Q: What does r2SCAN+rVV10 give for a surface Ir atom (bonded to 9 Ir, and to Cl of the adsorbate; 1.2 Å below the adsorbate-free surface's top heavy atom; one of 3 alike) beside reacted SiCl4 (split into Cl3Si (on Ir and O) and Cl (on Ir)) on (2×2)-O_fcc/Ir(111) at θ_O = 0.25 (areal coverage of 0.98 per square nanometer) (remark: other products may be lower)?
A: The shortest bond length Ir-Ir is 2.67 Å, the longest bond length Ir-Ir is 2.78 Å and the bond length Ir-Cl (to the adsorbate) is 2.44 Å.